First-principles data

Hg3Se2S (C2) by r2SCAN+rVV10 → mean atomic volume 25.4 Å³ per atom